body-centered cubic molybdenum, diffusion of Mo-site Ge via Mo vacancies, path: the lowest for long-range travel by r²SCAN (remark: the same calculation in PBEsol missed its lab check) → lowest principal value of the saddle's elastic dipole less the ground state's orientation average (positive if it expands the crystal) -4.2 eV, middle principal value of the saddle's elastic dipole less the ground state's orientation average (positive if it expands the crystal) 1.2 eV, highest principal value of the saddle's elastic dipole less the ground state's orientation average (positive if it expands the crystal) 3.1 eV
the aqueous cleavage of the Si-N bond of Si(NH2)2F-NHSiH3 (a cluster model of silicon nitride) by HF, 1 further explicit water, etchant at 1 mol/L, associative path by ωB97M-V/SMD//B3LYP-D4 (remark: this method missed its lab check; probably overstates the barrier, as another protonated group would leave first; ωB97M-V's Si-N barriers are far below those from measured etch rates) → gas-phase electronic part of the Gibbs energy barrier at 25 °C 41.5 kJ/mol, continuum solvation part of the Gibbs energy barrier at 25 °C 48.8 kJ/mol, zero-point part of the Gibbs energy barrier at 25 °C -12.3 kJ/mol, thermal enthalpy part of the Gibbs energy barrier at 25 °C -5.3 kJ/mol, entropic (-TΔS) part of the Gibbs energy barrier at 25 °C 12.0 kJ/mol
amorphous phase of HfSiO4, reaction Hf-O + H2 → Hf-H + H-O of one molecule with one Hf-O bond, before the molecule arrives at one representative 2.06 Å Hf–O bond, attacked Hf coordinated by 6 O, leaving O by 3 Hf at 111° and 115° to that bond by r²SCAN+rVV10 (remark: a learned potential made the glass) → Bader charge of the attacked Hf 2.65 e, Bader charge of the leaving O -1.28 e
wurtzite AlN with In on 33.3% of the cation sites, (0001) film at +2% biaxial strain, one quasi-random Al32In16N48 cell by LDA (remark: not checked against measurements) → static permittivity perpendicular to c (at fixed strain) 9.86, static permittivity along c (at fixed strain) 11.28
a Si dangling bond (backed by three C) near the interface of Al2O3 on 4H-SiC(0001), 0.8 Å into the 4H-SiC from interface 1, the Si face, (0001), of 4H-SiC against Al2O3, total charge 0, reaction: Si• + H2O → Si-OH + H by r²SCAN + harmonic transition-state theory (remark: one path at one site in one model; an end point may not be fully relaxed; more than one step, with one saddle converged; only H's modes are counted, with one too many at the saddle; no tunnelling; not checked against measurements) → kinetic isotope effect on the forward rate, hydrogen over deuterium (at 125 °C) 1.1, kinetic isotope effect on the forward rate, hydrogen over deuterium (at 400 °C) 1.1
bare monoclinic HfO2(001), C atom (bonded to 2 H, C and S) of intact adsorbed EtSH, coverage 0.95 per nm² by r²SCAN on r²SCAN+rVV10 geometries (remark: the surface is metastable, as it has a lower form; at best metastable, as a reacted form is lower) → Bader charge of C (ground state) -0.04 e, Bader charge of C (with the core hole, counting its charge) -1.06 e, adsorbate's gain of Bader electrons with the core hole (which overstates the charge transfer) 0.18
single gas-phase pair of neutral Fe and Bi atoms, ΔE = E_pair − ΣE_atom, lowest electronic state identified by scalar-relativistic MP2 (remark: not checked against measurements; lacks spin-orbit coupling, which matters here; less sure, as one determinant describes the pair poorly) → interaction energy (1.5 Å apart) 22.65 eV
the aqueous cleavage of the Ge-Si bond of Ge(SiH3)3-SiH3 (a cluster model of SiGe) by HF, 3 further explicit waters, etchant at 1 mol/L, direct path with no adduct by ωB97M-V/SMD//B3LYP-D4 (remark: this method missed its lab check) → electronic energy of the reactant complex relative to the separated reactants -18.9 kJ/mol, electronic energy of the transition state relative to the separated reactants (Ge-F forms, Ge-Si breaks and 4 H transfers) 153.6 kJ/mol, electronic energy of the product complex relative to the separated reactants -5.7 kJ/mol
N on O's site in amorphous In-Ga-Zn oxide (In:Ga:Zn = 1:2:1), at an O site originally bonded to Ga at 1.82 Å, Ga at 1.87 Å, In at 2.08 Å, Fermi level at the conduction band minimum, against ½N2 and ½O2 by r²SCAN (remark: a learned potential made the glass; not checked against measurements, and a related check on crystals missed; a single hole may be bound too weakly; one site in one model) → formation energy (charge 0) 4.53 eV
amorphous In-Zn-O with In:Zn = 1:3, O atom (bonded to 3 Zn; to 5 Zn without the defect; 2.96 Å from the defect) at interstitial H (charge +1; as a hydroxyl; nearest metals Zn at 2.4 Å, Zn at 2.5 Å, Zn at 2.6 Å, In at 2.7 Å and Zn at 2.8 Å) by HSE06 on r²SCAN geometries (remark: such values missed their lab check; a learned potential made the glass; includes a lasting rearrangement of the glass) → quadrupole coupling C_Q of ¹⁷O -4.77 MHz
single gas-phase pair of neutral Br and Hf atoms, ΔE = E_pair − ΣE_atom, lowest electronic state identified by scalar-relativistic CCSD(T) (remark: not checked against measurements; lacks spin-orbit coupling, which matters here) → interaction energy (1.8 Å apart) 3.132 eV
wet-etch step in which aqueous HF2⁻ and NH4⁺ together break the Ga-O bond of the Ga2O3 model Ga(OH)2(H2O)-OGa(OH)2(H2O), with 3 extra waters treated explicitly, 1 mol L⁻¹ preassembled etchant, metal first coordinates the incoming group by r²SCAN-D4/SMD//B3LYP-D4 (remark: this method missed its lab check; the change with temperature is unreliable; the metal has fewer neighbors than in many solids, so may react far more easily than its film; the metal may hold too few waters; ωB97M-V's barriers on metals are below measured ones; forms with a further bridge, which can be much lower, were left out) → log10 of the Eyring rate per bond in s⁻¹ (80 °C, 1 mol/L of preassociated etchant) 8.3
a single Ru adatom on Cu(100) with Co in a quarter of its top layer by r²SCAN+rVV10 (remark: not checked against measurements; the added element's arrangement is assumed) → hopping diffusion barrier in the easiest direction 1.048 eV, barrier for exchange with a surface atom 0.927 eV
Ga2O3 (amorphous), O atom (neighbours Ga at 1.82 Å (which has 4 O), Ga at 1.91 Å (4 O), Ga at 2.05 Å (5 O); 1.87 Å from the defect) at an O vacancy (charge +1; the missing O was bonded to 3 Ga; nearest metals Ga at 1.7 Å, Ga at 2.0 Å, Ga at 2.3 Å, Ga at 3.3 Å and Ga at 3.3 Å) by r²SCAN (remark: not checked against measurements; a learned potential made the glass; this form is never the stable one in HSE06) → isotropic ¹⁷O hyperfine coupling -58.8 MHz, principal ¹⁷O hyperfine value (smallest in size) -47.4 MHz, principal ¹⁷O hyperfine value (middle in size) -47.7 MHz, principal ¹⁷O hyperfine value (largest in size) -81.3 MHz
Ti-doped Σ5 (210)[001] symmetric tilt grain boundary in fcc Rh, solute coverage 1.24 atoms/nm² by r²SCAN (remark: this method missed its lab check) → segregation energy from its most stable site in bulk Rh (negative if bound) (most stable site) -0.07 eV
gas-phase oxidative addition of SiH2Cl2 to Rh(acac)(CO) to give RhH(SiHCl2)(acac)(CO), acac: acetylacetonate by ωB97X-D3(BJ) → Hirshfeld charge on the Rh in the product 0.28 e